Computed values

[MS-B86bl] TaPd9Sb2 (#123), Zn replacing Pd (site 1 of 4), 11.1% Zn: electronic density of states near the Fermi level (within about 0.4 eV) = 0.793 states/eV per atom
[r2SCAN+rVV10] V3Cr5 (#229), neutral vanadium antisite on the Cr site (next to 2 Cr and 6 V), 32-atom cell: electronic density of states near the Fermi level (within about 0.4 eV) = 0.807 states/eV per atom